When SnCsIF2 (space group Pm) is calculated with r2SCAN+rVV10, the formation energy is -2.1 eV/atom.

We ran r2SCAN on the 119Sn Mössbauer resonance in Sn3PtLa2 (space group Cm) and found that its mean isomer shift against CaSnO3 or SnO2 is 2.01 mm/s.

When UCe2S6 (space group Immm) is calculated with r2SCAN, the sizes of spin moments (with spin-orbit coupling, U) is 1.60 μB.

When In4Rh2SrBa (space group Amm2) is calculated with r2SCAN, the mean Bader charge (Ba) is 1.15 e, the mean Bader charge (Sr) is 1.36 e, the mean Bader charge (Rh) is -1.13 e and the mean Bader charge (In) is -0.06 e.

When Bi6ZnO16S2 (space group C2) is calculated with r2SCAN, the elastic constant (C46) is -2.9 GPa.

When Ti5VGa3 (space group P63/mcm) is calculated with r2SCAN, the volume is 16 Å³/atom.

We ran r2SCAN on PdNi3Ti2HfAs4 (space group Pm) and found that its volume is 15 Å³/atom.

When usovite-type V2MnCaBa2F14 is calculated with r2SCAN+U, the nearest neighbours (V–F) is 1.89 Å, the nearest neighbours (Mn–F) is 2.05 Å, the nearest neighbours (Ca–F) is 2.23 Å and the nearest neighbours (Ba–F) is 2.68 Å.

When Y6Si2PSe3 (space group C2/m) is calculated with r2SCAN, the interband ε2 (3 eV) is 7.7 and the interband ε2 (5 eV) is 7.0.

When Cs3ReH8 (space group I-42m) is calculated with r2SCAN, the electrons per atom (filled shells, Cs 5p) is 6.0, the band centre from the valence band top (filled shells, Cs 5p) is -9.88 eV, the electrons per atom (filled shells, Re 5d) is 6.3, the band centre from the valence band top (filled shells, Re 5d) is -2.74 eV, the electrons per atom (filled shells, H 1s) is 1.3 and the band centre from the valence band top (filled shells, H 1s) is -3.69 eV.

We ran r2SCAN on the 99Ru Mössbauer resonance in RuNiCaB2 (space group I-4m2) and found that its isomer shift against Ru metal (Ru) is 0.03 mm/s, its quadrupole coupling (Ru) is 0.72 mm/s, its field gradient Vzz (Ru) is 9.33 ×10²¹ V/m² and its field gradient's asymmetry (Ru) is 0.00.

When Ni5Li7O12 (space group C2) is calculated with r2SCAN+U, the net magnetic moment is 0.0 μB/atom.